F(ads) on amorphous Al2O3, OH coverage 7.2 groups/nm², adsorbate loading of 0.90 per nm² / r2SCAN+rVV10 (remark: not checked against measurements; one small patch, and a learned potential made the glass; the surface is metastable, as it has a lower form; a bond of the surface opens) / Ead (negative values indicate attraction to the surface): -2.59 eV / binding energy relative to ½ F2 (negative = more stable than ½ F2): -1.73 eV